First-principles data

- low-density non-crystalline InGaZnO<sub>4</sub> (mass density 5.24 g/cm³), Zn atom (bonded to 4 O; 3.33 Å from the defect) at an O vacancy (charge +2; the missing O was bonded to 1 Ga and 2 Zn; nearest metals Zn at 1.9 Å, Zn at 2.0 Å, Ga at 2.2 Å, Zn at 3.3 Å and Ga at 3.5 Å): r2SCAN meta-GGA (remark: such values missed their lab check; a learned potential made the glass) C_Q (e²qQ/h) of ⁶⁷Zn -19.1 MHz, η (EFG) 0.86